Computed values

DFT-HSE06 predicts that Ir at the Al position in beta1-Cu3Al (Fm-3m, no. 225) (1 in 8) has a substitution energy of 1.42 eV.
DFT-PBEsol predicts that a Ti3Ni3GeSi2(10-10) slab (P-62m, no. 189) (15.8 Å film) has a density of states within about 0.2 eV of the Fermi level of 0.750 states/eV per atom.
DFT-HSE06 predicts that Pb at the Sr position in Sr2CaInN (P4/mmm, no. 123) (1 in 16) (remark: doubtful: it includes the strain energy of another functional's geometry) has a substitution energy of 0.97 eV.
DFT-r2SCAN predicts that the (10-10) surface of In3Se (R-3m) (5.7 Å film) has a mean distance to the nearest neighbour of 2.922 Å, a distance between the film's outermost nuclei of 5.420 Å and a shortest distance between two atoms of 2.719 Å.
rVV10 predicts that a 2D form of ZrNiBi (Cmcm, no. 63) (2 layers) has a work function of 4.26 eV.
BLYP gives Zn2Al3MnS8 (R-3m, no. 166) a density of states within about 0.4 eV of the Fermi level of 0.235 states/eV per atom, a spin polarisation near the Fermi level of 16.08 % and a largest spin moment on one atom of 3.625 μB.
vdW-DF2 predicts that Ni at the Ru position in Sc4RuPd3 (P4/mmm, no. 123) (1 in 4) (remark: doubtful: it includes the strain energy of another functional's geometry) has a substitution energy of 0.52 eV.
MACE-MPA-0 (machine-learned potential) predicts that a neutral O interstitial in Y2Sc3GaN6 (C2/m) (36-atom cell, from the pure elements) has a formation energy of -0.73 eV.
DFT-PBEsol predicts that a PbCdSe2(10-10) slab (P6_3mc, no. 186) (3.7 Å film) has a surface energy of 0.28 J/m2.
DFT-PBEsol gives a Hf2NiSi2(100) slab (P4/mbm, no. 127) (6.1 Å film) an electron affinity of 3.87 eV.
rVV10 predicts that a sheet of PdGeSe4 (P2/m) (1 layer) has a cleavage energy of 0.42 J/m2.
DFT-r2SCAN predicts that a neutral As vacancy (site 3 of 4) in InAl5P2As4 (Pm) (24-atom cell, from the pure elements) has a formation energy of 3.66 eV.
DFT-r2SCAN predicts that a ScAl2(10-10) slab (P6_3/mmc, no. 194) (9.2 Å film) has a surface energy of 1.42 J/m2.
DFT-r2SCAN predicts that CsScMnBr6 (P312, no. 149) has a largest spin moment on one atom of 4.610 μB.
DFT (LDA) predicts that a Co3AgCu3(11-20) slab (R3m, no. 160) (3.8 Å film) has a density of states within about 0.2 eV of the Fermi level of 0.891 states/eV per atom and a largest spin moment on one atom of 1.898 μB.
DFT-r2SCAN gives a neutral Cu vacancy defect (next to 2 In and 6 Sn) in AuCuInSn3 (P3m1, no. 156) (36-atom cell) a mean outward shift of the defect site's first shell of neighbours of -0.092 Å and a largest shift of a host atom of 0.116 Å.